Calculated properties

Crystal & Symmetry & System & Method & Volume [Å³ per atom] \\
\hline
Ta$_{2}$TiSi$_{2}$C$_{5}$ & #156 & 10% unlike-species pairs, P3m1 ordering & r²SCAN & 12.4 \\
HgZn$_{2}$S$_{2}$Te & #156 & - & PET-OMAD-S (machine-learned potential) & 23.8 \\
CaLaCo$_{4}$Ge$_{4}$ & #123 & - & HSE & 16.3 \\
TaMoRuCo$_{4}$Rh & #38 & [100] axis strained uniaxially by -1.5% & r²SCAN & 12.3 \\
Cs$_{2}$InBr$_{5}$ & #123 & - & DFT-LDA & 37.2 \\
Cu$_{2}$SnS$_{2}$Te & #44 & - & WC & 22.4 \\
PbHg$_{2}$SSe$_{2}$ & #36 & - & DFT-LDA & 29.4 \\
Ba2CoAuN & P4/mmm & - & PET-OMat-S (machine-learned potential) & 24.1 \\